DFT results

We ran MACE-MPA-0 (machine-learned potential) on LaCr2Si2 (space group No. 139) (-1.6% strain applied along the [110] axis) and found that its volume is 17.8 Å³/atom.
When Pt3Ni3Cd2 (space group No. 47) (spin polarisation off) is calculated with BLYP (remark: doubtful: it includes the strain energy of another functional's geometry), the energy relative to the ferromagnetic start is 28.39 meV per Ni atom.
We ran MACE-MPA-0 (machine-learned potential) on SrTe3 (space group No. 113) and found that its bulk modulus is 30 GPa.
We ran DFT-PBEsol on TiWNiAl5 (space group P2) and found that its reflectance at 589 nm is 46.86 %, its refractive index at 589 nm is 3.409, its extinction coefficient at 589 nm is 2.494, its refractive index at 193 nm is 1.565 and its extinction coefficient at 193 nm is 2.880.